{"formula": "glassy Al22Cu36Mo42", "xc": "r2SCAN", "remark": "a learned potential made the glass; the alloy has partly unmixed; this method failed its lab check", "total thermal conductivity at 100 K [W m-1 K-1]": 1.99, "total thermal conductivity at 150 K [W m-1 K-1]": 2.81, "total thermal conductivity at 200 K [W m-1 K-1]": 3.60, "total thermal conductivity at 250 K [W m-1 K-1]": 4.38, "total thermal conductivity at 400 K [W m-1 K-1]": 6.79, "total thermal conductivity at 500 K [W m-1 K-1]": 8.44}